Simulation summary

Ba4Ag4Si2Te9 in Pbam
functional: r2SCAN+rVV10 with independent particles and HSE06's gap, at long wavelengths
IPA birefringence Δn(0) in the static limit: 0.090
static refractive index in the independent-particle approximation: 2.94

ordered Sn0.5Ge0.5O2 in I41md, #109
functional: r2SCAN with independent particles and HSE06's gap, at long wavelengths
IPA birefringence Δn(0) in the static limit: 0.077
static refractive index in the independent-particle approximation: 1.94

ordered ZnSe0.2S0.8 in I-4, #82
functional: r2SCAN with independent particles and HSE06's gap, at long wavelengths
IPA birefringence Δn(0) in the static limit: 0.000
static refractive index in the independent-particle approximation: 2.32

Ca2HgCdS4 in I-42m, #121
functional: r2SCAN+rVV10 with independent particles and HSE06's gap, at long wavelengths
IPA birefringence Δn(0) in the static limit: 0.048
static refractive index in the independent-particle approximation: 2.19